DFT results

Within LDA, Li3TaS3Te (space group R3m, #160) is found to have an average high-frequency dielectric constant of 3.454, an isotropically averaged refractive index n(λ → ∞) of 1.859, an extraordinary minus ordinary refractive index of 0.085 and a lowest optical-branch frequency at the BZ center (negative for an imaginary mode) of 43.66 cm^-1. Rb2LiIrBr6 (space group P-3m1, #164) ((11-20)-plane biaxial strain: -1.2%) was studied in PBEsol (remark: without LO-TO splitting), where its maximum zone-center phonon frequency (no LO-TO splitting) equals 283 cm^-1. Within optPBE-vdW, In5PSb4 (space group I-4) is found to have a V/N of 34.6 Å^3/atom. Within HSE06, copper trifluoride (space group R-3c, #167) ((10-10)-plane biaxial strain: -2.4%) is found to have a V/N of 12.2 Å^3/atom. Cu2ZnSiS2Te2 (space group C2, #5) ((001)-plane biaxial strain: -1.5%) was studied in r2SCAN (remark: without LO-TO splitting), where its maximum zone-center phonon frequency (no LO-TO splitting) equals 471 cm^-1. Within PET-MAD-S 1.6 (machine-learned potential), CaTiGa (space group P4/nmm, #129) is found to have a lowest optical-branch frequency at the BZ center (negative for an imaginary mode) of 136.9 cm^-1. Within r2SCAN, elpasolite K2LiAlH6 ((001)-plane biaxial strain: +0.8%) is found to have a volumetric mass density of 1.654 g/cm³, a mean nearest-neighbour distance of 2.004 Å, a minimum first-shell distance around Li of 2.088 Å, a first-shell Li bond distance (max.) of 2.141 Å and a perpendicular strain ε⊥ along the (001) normal of -0.655 %. In the lab, unstrained K2LiAlH6 (R-3m) shows a density of 1.571 g/cm³. Within HSE06, In3AlP3Sb (space group Pmm2, #25) (keeping the In3AlAs3Sb lattice) is found to have a lowest optical-branch frequency at the BZ center (negative for an imaginary mode) of 65.50 cm^-1.